Ba$_2$Mn$_2$As$_2$O (P6$_3$/mmc) was studied in r²SCAN (remark: not the ground state), where its N(E) within ~0.4 eV of E$_F$ equals 0.069 states/eV per atom, its spin polarization near E$_F$ equals -8.52 % and its maximum spin magnetic moment on a single atom equals 3.876 μB.

Mo$_3$TaS$_6$Se$_2$ (P3m1) (-4.5% biaxial strain parallel to (0001)) was studied in PBE+D3(BJ), where its N(E) within ~0.4 eV of E$_F$ equals 0.203 states/eV per atom, its elastic strain energy equals 66.18 meV/atom and its average in-plane stress (σ$_{xx}$ + σ$_{yy}$)/2 (tensile > 0) equals -13.80 GPa.

Within GGA-PBE, Pb3HfNb2O9 (Cmmm) (+1% biaxial strain in the (100) plane) is found to have a N(E) within ~0.4 eV of E$_F$ of 0.309 states/eV per atom.

Within r²SCAN, Rh$_2$Sn (Pnma) (uniaxially strained by +1% along [010]) is found to have a N(E) within ~0.4 eV of E$_F$ of 0.707 states/eV per atom, an elastic strain energy of 0.506 meV/atom and a σ$_{uniaxial}$ (tensile > 0) of 1.053 GPa.

Within GGA-PBE, HfNb$_5$Ti$_4$Si$_6$ (Amm2) is found to have a N(E) within ~0.4 eV of E$_F$ of 0.735 states/eV per atom.

Within GGA-PBE, CsNaCd$_8$Sb$_6$ (Pmmm) (using the CsNaCd$_8$Bi$_6$ cell parameters) is found to have a N(E) within ~0.4 eV of E$_F$ of 0.188 states/eV per atom.

Within WC, TaNbP$_2$ (P3m1) is found to have a N(E) within ~0.4 eV of E$_F$ of 0.576 states/eV per atom.

Within DFT-LDA, Ga$_2$Al$_2$PN$_3$ (Pmm2) is found to have a N(E) within ~0.4 eV of E$_F$ of 0.039 states/eV per atom.

cubic BaFeO$_3$ (Pm$\bar{3}$m) (ferromagnetic) was studied in WC, where its N(E) within ~0.4 eV of E$_F$ equals 0.269 states/eV per atom, its spin polarization near E$_F$ equals -19.54 % and its maximum spin magnetic moment on a single atom equals 2.882 μB.

ZrMnSn$_2$ (Pmm2) (collinear AFM, moments changing sign from one (001) plane to the next) was studied in GGA-PBEsol, where its N(E) within ~0.4 eV of E$_F$ equals 0.838 states/eV per atom, its maximum spin magnetic moment on a single atom equals 3.154 μB and its energy relative to the FM-initialized state equals 58.83 meV per Mn atom.

In$_6$GaN$_2$As$_5$ (R3m) was studied in PBE+D4, where its N(E) within ~0.4 eV of E$_F$ equals 0.114 states/eV per atom.

Within GGA-PBEsol, TiTaNbCo9 (P4mm) is found to have a N(E) within ~0.4 eV of E$_F$ of 1.168 states/eV per atom.

WTi2VS8 (Cmm2) was studied in TPSS, where its N(E) within ~0.4 eV of E$_F$ equals 0.623 states/eV per atom.

Ba$_2$Mn$_2$Sb$_2$O (P6$_3$/mmc) was studied in r²SCAN (remark: not the ground state), where its N(E) within ~0.4 eV of E$_F$ equals 0.083 states/eV per atom, its spin polarization near E$_F$ equals -12.42 % and its maximum spin magnetic moment on a single atom equals 3.815 μB.

Within DFT-LDA, SnGe (P3m1) is found to have a N(E) within ~0.4 eV of E$_F$ of 0.158 states/eV per atom.

Within GGA-PBEsol, CaMg$_4$Y (P$\bar{6}$m2) (remark: doubtful) is found to have a N(E) within ~0.4 eV of E$_F$ of 0.838 states/eV per atom.

Sn$_3$Si$_3$C$_4$Ge$_2$ (P3m1) (under uniaxial strain of +1% in the [1$\bar{1}$00] direction, other dimensions fixed) was studied in rev-vdW-DF2, where its N(E) within ~0.4 eV of E$_F$ equals 0.148 states/eV per atom, its elastic strain energy equals 0.786 meV/atom and its σ$_{uniaxial}$ (tensile > 0) equals 1.729 GPa.

Fe2GeSi (P-6m2) (+3% biaxial strain in the (0001) plane) was studied in r²SCAN, where its N(E) within ~0.4 eV of E$_F$ equals 0.598 states/eV per atom, its spin polarization near E$_F$ equals -12.05 % and its maximum spin magnetic moment on a single atom equals 2.031 μB.

Within rVV10, CoTe (P6$_3$/mmc) is found to have a N(E) within ~0.4 eV of E$_F$ of 0.857 states/eV per atom.

Mn5CdSe (P4/mmm) was studied in DFT-LDA, where its N(E) within ~0.4 eV of E$_F$ equals 0.914 states/eV per atom and its maximum spin magnetic moment on a single atom equals 2.882 μB.

WMo$_2$N$_3$ (P6$_3$/mmc) (-2.4% biaxial strain parallel to (0001)) was studied in GGA-PBEsol, where its N(E) within ~0.4 eV of E$_F$ equals 0.464 states/eV per atom, its elastic strain energy equals 28.10 meV/atom and its average in-plane stress (σ$_{xx}$ + σ$_{yy}$)/2 (tensile > 0) equals -19.39 GPa.

AuBi (P4/nmm) (using the InBi cell parameters) was studied in DFT-LDA, where its N(E) within ~0.4 eV of E$_F$ equals 0.730 states/eV per atom.

Within GGA-PBEsol, FeCo$_3$ (P$\bar{3}$m1) (P$\bar{3}$m1-type order, 25% pairs of dissimilar atoms) is found to have a N(E) within ~0.4 eV of E$_F$ of 1.195 states/eV per atom, a spin polarization near E$_F$ of -31.57 %, a maximum spin magnetic moment on a single atom of 2.182 μB and a relative energy E$_{rel}$ (reference: P$\bar{6}$m2 ordering) of 0.881 meV/atom.

Within optB88-vdW, CoAl (Imma) (remark: doubtful) is found to have a N(E) within ~0.4 eV of E$_F$ of 0.884 states/eV per atom.